| compound | symmetry | method | result |
|---|---|---|---|
| C₂GeNb₄ | Cmcm | r²SCAN | ε″ (interband, 0.5 eV) 83; ε″ (interband, 0.75 eV) 59; ε″ (interband, 1 eV) 40; ε″ (interband, 1.25 eV) 30; ε″ (interband, 1.5 eV) 31; ε″ (interband, 2 eV) 25 |
| Ni5Sb2 | C2/m | r²SCAN | ε″ (interband, 0.5 eV) 58; ε″ (interband, 0.75 eV) 36; ε″ (interband, 1 eV) 26; ε″ (interband, 1.25 eV) 21; ε″ (interband, 1.5 eV) 18; ε″ (interband, 2 eV) 12 |
| AcBa₂N₄Pa | P2/m | r²SCAN | ε″ (interband, 0.5 eV) 0.39; ε″ (interband, 0.75 eV) 1.4; ε″ (interband, 1 eV) 2.1; ε″ (interband, 1.25 eV) 2.3; ε″ (interband, 1.5 eV) 2.3; ε″ (interband, 2 eV) 2.5 |
| C₇W₂Y₅ | Cmmm | r²SCAN | ε″ (interband, 3 eV) 12; ε″ (interband, 5 eV) 7.7 |
| B₄RuZr | Cmmm | r²SCAN | ε″ (interband, 0.5 eV) 40; ε″ (interband, 0.75 eV) 31; ε″ (interband, 1 eV) 30; ε″ (interband, 1.25 eV) 28; ε″ (interband, 1.5 eV) 22; ε″ (interband, 2 eV) 20 |
| Au₂InPd₅ | I4/mmm | r²SCAN | ε″ (interband, 0.5 eV) 72; ε″ (interband, 0.75 eV) 89; ε″ (interband, 1 eV) 50; ε″ (interband, 1.25 eV) 31; ε″ (interband, 1.5 eV) 24; ε″ (interband, 2 eV) 17 |
| LaSc5Al4 | P4/mmm | r²SCAN | ε″ (interband, 3 eV) 12; ε″ (interband, 5 eV) 5.3 |
| Cu₅Si | Cm | r²SCAN | ε″ (interband, 0.5 eV) 81; ε″ (interband, 0.75 eV) 61; ε″ (interband, 1 eV) 41; ε″ (interband, 1.25 eV) 30; ε″ (interband, 1.5 eV) 23; ε″ (interband, 2 eV) 16 |
| Ba₂PtSn₆ | P3̄m1 | r²SCAN | ε″ (interband, 0.5 eV) 50; ε″ (interband, 0.75 eV) 43; ε″ (interband, 1 eV) 39; ε″ (interband, 1.25 eV) 30; ε″ (interband, 1.5 eV) 27; ε″ (interband, 2 eV) 20 |
| Ta4CTe5 | C2/m | r²SCAN | ε″ (interband, 3 eV) 12; ε″ (interband, 5 eV) 9.7 |
| AgOSc₃ | Pm3̄m | r²SCAN | ε″ (interband, 0.5 eV) 34; ε″ (interband, 0.75 eV) 26; ε″ (interband, 1 eV) 20; ε″ (interband, 1.25 eV) 19; ε″ (interband, 1.5 eV) 24; ε″ (interband, 2 eV) 16 |
| Au₄Ca₃In₂ | C2/m | r²SCAN | ε″ (interband, 0.5 eV) 54; ε″ (interband, 0.75 eV) 47; ε″ (interband, 1 eV) 37; ε″ (interband, 1.25 eV) 20; ε″ (interband, 1.5 eV) 15; ε″ (interband, 2 eV) 15 |
| CuRuScZr | F4̄3m | r²SCAN | ε″ (interband, 0.5 eV) 46; ε″ (interband, 0.75 eV) 40; ε″ (interband, 1 eV) 32; ε″ (interband, 1.25 eV) 24; ε″ (interband, 1.5 eV) 23; ε″ (interband, 2 eV) 17 |
| K₂Mg₅Pb₃ | I4/mmm | r²SCAN | ε″ (interband, 0.5 eV) 8.0; ε″ (interband, 0.75 eV) 9.2; ε″ (interband, 1 eV) 8.6; ε″ (interband, 1.25 eV) 11; ε″ (interband, 1.5 eV) 19; ε″ (interband, 2 eV) 26 |
| AgGa₃Y₂Zn₄ | P4̄m2 | r²SCAN | ε″ (interband, 0.5 eV) 68; ε″ (interband, 0.75 eV) 42; ε″ (interband, 1 eV) 25; ε″ (interband, 1.25 eV) 19; ε″ (interband, 1.5 eV) 18; ε″ (interband, 2 eV) 16 |
| PtTiV₂ | P4₂/mmc | r²SCAN | ε″ (interband, 0.5 eV) 95; ε″ (interband, 0.75 eV) 69; ε″ (interband, 1 eV) 54; ε″ (interband, 1.25 eV) 56; ε″ (interband, 1.5 eV) 52; ε″ (interband, 2 eV) 32 |
| GdAg6O8Cl | Fm-3m | r²SCAN | ε″ (interband, 3 eV) 6.1; ε″ (interband, 5 eV) 2.0 |
| CrFeB3 | Cmcm | r²SCAN | ε″ (interband, 3 eV) 15; ε″ (interband, 5 eV) 11 |
| CaNi₅Si₃ | Cmcm | r²SCAN | ε″ (interband, 0.5 eV) 69; ε″ (interband, 0.75 eV) 45; ε″ (interband, 1 eV) 34; ε″ (interband, 1.25 eV) 37; ε″ (interband, 1.5 eV) 25; ε″ (interband, 2 eV) 18 |
| Sr3Ga3Si | C2/m | r²SCAN | ε″ (interband, 3 eV) 13; ε″ (interband, 5 eV) 5.1 |
| Sc3Ni7Zn2 | R-3m | r²SCAN | ε″ (interband, 3 eV) 10; ε″ (interband, 5 eV) 6.7 |
| AlAu₄Sc₂Zn | R3̄m | r²SCAN | ε″ (interband, 0.5 eV) 71; ε″ (interband, 0.75 eV) 46; ε″ (interband, 1 eV) 36; ε″ (interband, 1.25 eV) 23; ε″ (interband, 1.5 eV) 15; ε″ (interband, 2 eV) 7.8 |
| AlNi₂Si | P6₃/mmc | r²SCAN | ε″ (interband, 3 eV) 11; ε″ (interband, 5 eV) 9.6 |
| LaPSY | R3m | r²SCAN | ε″ (interband, 3 eV) 5.4; ε″ (interband, 5 eV) 7.5 |